Computed values

Within PET-OMAD-S (machine-learned potential), TiNiCu2 (#11) is found to have a volume of 12.2 Å³ per atom.
Within r²SCAN+SOC, Ta5Al (C2/m) is found to have a volume of 17.7 Å³ per atom.